DFT results

low-density a-InGaZnO4 (ρ = 5.24 g/cm³), Zn atom (bonded to 4 O; 2.96 Å from the defect) at an O vacancy (charge +2; the missing O was bonded to 1 In, 1 Ga and 1 Zn; nearest metals In at 2.2 Å, Zn at 2.7 Å, Ga at 2.8 Å, Zn at 3.0 Å and Zn at 3.2 Å) by r2SCAN meta-GGA (remark: not checked against measurements; a learned potential made the glass; without the cell's charged background, about 0.2 eV higher per unit of positive charge; with the core hole its sign may differ) => Zn 1s XPS binding energy shift (initial-state approximation) referenced to the mean of all Zn sites in the defect-free film 0.20 eV, initial-state ΔBE(Zn 1s) vs. the same atom without the defect -0.06 eV
amorphous In-Ga-Zn-O (In:Ga:Zn = 1:1:2), Zn atom (bonded to 4 O; 2.60 Å from the defect) at an O vacancy holding one H (charge -1; as H on metal; the missing O was bonded to 1 In and 2 Zn; nearest metals Zn at 1.6 Å, Zn at 1.9 Å, In at 2.0 Å, Zn at 3.0 Å and Zn at 3.1 Å) by r2SCAN meta-GGA (remark: not checked against measurements; a learned potential made the glass; it may ionize in a larger cell; metals trap two of the electrons, and in HSE06 such forms are almost never as stable as charge +1; without the cell's charged background, about 0.2 eV higher per unit of positive charge; with the core hole its sign may differ) => Zn 1s XPS binding energy shift (initial-state approximation) referenced to the mean of all Zn sites in the defect-free film 0.07 eV, initial-state ΔBE(Zn 1s) vs. the same atom without the defect -0.03 eV